Computed values

r²SCAN predicts that AlAuCsF6 in C2, monoclinic has a density of states within about 0.2 eV of the Fermi level of 0.609 states/eV per atom.

GGA-PBEsol gives PdTa3 in Pm-3n, cubic a density of states within about 0.2 eV of the Fermi level of 1.068 states/eV per atom, a shear modulus (Hill average) of 92.80 GPa, a Young's modulus (Hill average) of 244.6 GPa, an elastic constant C11 of 428.9 GPa, an elastic constant C12 of 121.0 GPa and an elastic constant C44 of 65.30 GPa.

AM05 gives CuZn2 in P4/nmm, tetragonal (on the lattice of Ag2Cu) a density of states within about 0.2 eV of the Fermi level of 0.306 states/eV per atom.

MS2 predicts that Ag2LaZn3 in P6/mmm has a density of states within about 0.2 eV of the Fermi level of 0.504 states/eV per atom.

r²SCAN predicts that Cd3GeN in Pm-3m, cubic has a density of states within about 0.2 eV of the Fermi level of 0.476 states/eV per atom.

r²SCAN+rVV10 predicts that ordered Ta1.5Nb0.5Re in P4/mmm, tetragonal has a density of states within about 0.2 eV of the Fermi level of 0.398 states/eV per atom.

r²SCAN gives BaHgSbH in P4/nmm (on the lattice of BaHgAsH) a density of states within about 0.2 eV of the Fermi level of 0.127 states/eV per atom.

LDA predicts that GaCoLaCa in F-43m, cubic (remark: not the ground state) has a density of states within about 0.2 eV of the Fermi level of 0.837 states/eV per atom, a mean Fermi velocity of 3.903 10⁵ m/s and a largest spin moment on one atom of 0.000 μB.